Computed values

PBE0-1/3 gives SiTeS (I2₁2₁2₁) (remark: doubtful: it includes the strain energy of another functional's geometry) a mixing energy relative to SiS₂ and SiTe₂ in the I4̄2d structure of 38.97 meV/atom.
DFT (LDA) predicts that Si₂TeS₃ (C2) (remark: doubtful: it includes the strain energy of another functional's geometry) has a mixing energy relative to SiS₂ and SiTe₂ in the I4̄2d structure of 29.14 meV/atom.